## PrPdSn (P-62m), (11-21) surface
r2SCAN results
surface energy: 1.02 J/m²

## Zr3C2N (P-3m1)
LDA results
formation energy: -1.37 eV per atom

## (0001)-oriented Sn3AgPd5 surface (#193)
RPBE results
work function: 4.15 eV

## AgHg2BS4 (Pmn21), Co on B's site
r²SCAN, against HSE06's band edges results
defect's donor level, below the conduction-band bottom: 1.14 eV
defect's acceptor level, above the valence-band top: 0.86 eV
defect's deepest level, from the nearer band edge: 0.78 eV